DFT results

formula  symmetry  system  theory  remark  eigenvalue of A(²⁹Si) closest to zero [MHz]  median-magnitude eigenvalue of A(²⁹Si) [MHz]  ²⁹Si principal hyperfine coupling constant of largest magnitude [MHz]
4H-SiC  P63mc  interstitial N, 4H polytype, charge +2, spin 1/2, about Cs symmetry, nucleus: Si with 4 C at 1.84 to 1.90 Å, 2.67 Å from the atom with the most spin  HSE  the isotropic part lacks core polarization  -18.2  -19.1  -59.4
Si-I  -  Cd in an interstitial position, charge +1, spin 1/2, about Td symmetry, nucleus: Si with 4 Si at 2.35 to 2.36 Å, 4.55 Å from the atom with the most spin, mean of 12 alike  HSE  this charge is never the stable one; probably depends on the cell's size; the isotropic part lacks core polarization  -1.18  -1.28  -3.73
low quartz (SiO2)  -  P-on-Si substitution, charge 0, spin 1/2, about C2 symmetry, nucleus: Si with 4 O at 1.60 to 1.63 Å, 3.06 Å from the atom with the most spin, mean of 2 alike  HSE  this charge is never the stable one; the isotropic part lacks core polarization  0.11  0.38  1.02